Computed values

Compound, Space group, Theory, Result
GaAl3BP5, "R3m, No. 160", SevenNet-l3i5 (machine-learned potential), shear modulus (Hill average) 33.45 GPa; Young's modulus (Hill average) 88.00 GPa; elastic constant C11 111.4 GPa; elastic constant C12 66.22 GPa; elastic constant C13 44.55 GPa; elastic constant C33 190.7 GPa
HgZn3Se2Te2, P3m1, DFT-PBEsol, shear modulus (Hill average) 20.08 GPa; Young's modulus (Hill average) 53.33 GPa; elastic constant C11 76.64 GPa; elastic constant C12 38.94 GPa; elastic constant C13 33.59 GPa; elastic constant C33 102.0 GPa
CuNi4Zn5, "P4/mmm, No. 123", MACE-MPA-0 (machine-learned potential), shear modulus (Hill average) 51.29 GPa; Young's modulus (Hill average) 136.9 GPa; elastic constant C11 202.2 GPa; elastic constant C12 77.43 GPa; elastic constant C13 130.4 GPa; elastic constant C33 158.4 GPa
TlGaO2Cl2, C2/c, MACE-MPA-0+D3(BJ) (machine-learned potential), shear modulus (Hill average) 17.99 GPa; Young's modulus (Hill average) 45.48 GPa; highest zone-centre vibration of the computed cell 625.8 cm⁻¹; energy of mixing from TlOCl and GaOCl in the Pmmn structure 24.27 meV/atom; Poisson's ratio (Hill average) 0.264
Ba2Cd3AuGe4, "C222, No. 21", PET-MAD-S 1.6 (machine-learned potential), shear modulus (Hill average) 27.95 GPa; Young's modulus (Hill average) 71.73 GPa; Poisson's ratio (Hill average) 0.283; longitudinal speed of sound in a polycrystal 3.501 km/s; transverse speed of sound in a polycrystal 1.926 km/s; elastic Debye temperature 220.9 K
TiVW6, "P4/mmm, No. 123", DFT-PBEsol, shear modulus (Hill average) 111.3 GPa; Young's modulus (Hill average) 294.9 GPa; elastic constant C11 427.9 GPa; elastic constant C12 224.3 GPa; elastic constant C13 193.3 GPa; elastic constant C33 444.5 GPa
CsKPdI4, "Pmmm, No. 47", SevenNet-l3i5 (machine-learned potential), shear modulus (Hill average) 3.70 GPa; Young's modulus (Hill average) 9.44 GPa; highest zone-centre vibration of the computed cell 171.2 cm⁻¹; Poisson's ratio (Hill average) 0.277; longitudinal speed of sound in a polycrystal 1.780 km/s; transverse speed of sound in a polycrystal 0.989 km/s
W3Mo3Rh2, P-4m2, PET-OMat-S (machine-learned potential), shear modulus (Hill average) 63.38 GPa; Young's modulus (Hill average) 176.3 GPa; elastic constant C11 299.9 GPa; elastic constant C12 253.3 GPa; elastic constant C13 253.4 GPa; elastic constant C33 300.4 GPa
SbGaF6, "R-3, No. 148", DFT-PBEsol, shear modulus (Hill average) 19.79 GPa; Young's modulus (Hill average) 40.50 GPa; elastic constant C11 35.94 GPa; elastic constant C12 -13.49 GPa; elastic constant C13 14.16 GPa
Al2NP, "Pmn2_1, No. 31", PET-OMAD-S (machine-learned potential), shear modulus (Hill average) 54.25 GPa; Young's modulus (Hill average) 141.0 GPa; Poisson's ratio (Hill average) 0.300; Vickers hardness (empirical estimate) 8.192 GPa; longitudinal speed of sound in a polycrystal 8.200 km/s; transverse speed of sound in a polycrystal 4.386 km/s
MgIrZn, "I4mm, No. 107", PET-OMAD-S (machine-learned potential), shear modulus (Hill average) 58.08 GPa; Young's modulus (Hill average) 148.8 GPa; elastic constant C11 174.5 GPa; elastic constant C12 109.2 GPa; elastic constant C13 90.92 GPa; elastic constant C33 121.5 GPa
Mg2Cu3Sb, "R-3m, No. 166", MACE-MPA-0 (machine-learned potential), shear modulus (Hill average) 32.76 GPa; Young's modulus (Hill average) 86.34 GPa; elastic constant C11 125.0 GPa; elastic constant C12 49.45 GPa; elastic constant C13 60.85 GPa; elastic constant C33 119.0 GPa